Simulation summary

Compound & Space group & Theory & Remark & Magnetization M [Bohr magnetons per atom] \\
\hline
LiMnO4P & Cc, #9 & r2SCAN+U & - & 0.00 \\
MnNi18O20 & I4/mmm, #139 & r2SCAN+U & - & 0.08 \\
Ce2H2Pb & I4/mmm, #139 & r²SCAN & - & 0.00 \\
Sc2Ir6C & Fm-3m & r²SCAN & - & 0.00 \\
Au8Sr3 & Immm, #71 & r²SCAN & - & 0.00 \\
AgRh2S4 & Fd-3m, #227 & r²SCAN & - & 0.00 \\
InO3V & Pnma, #62 & r2SCAN+U & the magnetic order is undecided & 0.00 \\
Co3Ga2Ge & Cmmm, #65 & r²SCAN & - & 0.32 \\
AlLiOY2 & P4/mmm, #123 & r²SCAN & - & 0.00 \\
AgGaAl4S8 & P-42m & r²SCAN & - & 0.00 \\
Li7W5O16 & P1 & r2SCAN+U+rVV10 & - & 0.00 \\
BaRhSn & P21/c & r²SCAN & - & 0.00 \\
C2Hf4O & C2/m, #12 & r²SCAN & - & 0.00 \\
RbNiAs & C2/m & r²SCAN & - & 0.00 \\
B2CoFe & Pmn21, #31 & r²SCAN & - & 0.33 \\
In8Mg & I4/mmm, #139 & r²SCAN & - & 0.00 \\
PbMgGa2N4 & I-42m & r²SCAN & - & 0.00 \\
Ba4Fe4O11 & P1, #1 & r²SCAN & - & 0.00 \\
GaHf3N2 & P63/mmc & r²SCAN & - & 0.00 \\
BaInPd2 & Pmmn, #59 & LDA & - & 0.00 \\
α-FeC2O4·2H2O & - & r²SCAN & the magnetic order is undecided & 0.31 \\
CaRu2GeN & Cmcm & r²SCAN & - & 0.00 \\
AuBiLi3 & P21/m, #11 & r²SCAN & - & 0.00 \\
ScSiY & I4/mmm, #139 & r²SCAN & - & 0.28 \\
NOZr3 & R-3, #148 & r²SCAN & - & 0.00 \\
MnO4Pr & I41/amd, #141 & r²SCAN & 4f moments left out & 0.00 \\
As4HgMgSi2 & I-4, #82 & r2SCAN+rVV10 & - & 0.00 \\
Ga2SeS & P-3m1 & r2SCAN+rVV10 & - & 0.00 \\
Ca2GaGeN & P21/m, #11 & r²SCAN & the magnetic order is undecided & 0.05 \\
CdMn3Pd12 & P4/mmm, #123 & r²SCAN & the magnetic order is undecided & 0.00 \\
ClCoTm & P-3m1, #164 & r2SCAN+rVV10 & 4f moments left out; the magnetic order is undecided & 0.36 \\
ZrTiCu & I4mm & r²SCAN & - & 0.00 \\